DFT results

* a-InGaZnO4 with OH coverage of 6.9 nm⁻², C atom (in a molecule with no bond to the surface; bonded to 3 H and Si; one of 3 alike) of intact adsorbed SiMe3(NMe2), coverage = 0.86/nm2: PBEsol ΔSCF on r²SCAN+rVV10 geometries (remark: not checked against measurements; one small patch, and a learned potential made the glass; the surface is metastable, as it has a lower form) core-level C 1s binding-energy shift (relative to C bonded to 3 H and Si in gaseous SiMe3(NMe2)) -1.23 eV
* rutile GeO2, substitutional N on the O site: G₀W₀@r²SCAN + r²SCAN relaxation energies (remark: the host's gap may be too narrow; not converged with the cell's size; not checked against measurements) transition level above valence band (0/-1) 2.60 eV